Within rMS-RPBEl, SrAgAl5Ga (space group P4mm, no. 99) is found to have a formation enthalpy of -0.22 eV/atom.
Cs2WOBrCl4 (space group I4mm, no. 107) was studied in DFT-PBEsol, where its formation enthalpy equals -1.63 eV/atom.
Within DFT-PBEsol, Eu5Pd2 (space group C2/c) is found to have a formation enthalpy of -0.49 eV/atom.
PdPt3O2Cl4 (space group C2/m) was studied in hybrid DFT (HSE06), where its formation enthalpy equals -0.52 eV/atom.
YBiO3 (space group R3c, no. 161) was studied in DFT-PBEsol, where its formation enthalpy equals -2.46 eV/atom.
Zr2Pt3Si4 (space group Cmce, no. 64) was studied in hybrid DFT (HSE06) (remark: doubtful: it includes the strain energy of another functional's geometry), where its formation enthalpy equals -1.00 eV/atom.
Mg2BN2Br (space group C2/c) was studied in DFT (r2SCAN), where its formation enthalpy equals -1.30 eV/atom.
Within DFT (r2SCAN), Sc3Zr (space group P63/mmc, no. 194) is found to have a formation enthalpy of 0.01 eV/atom.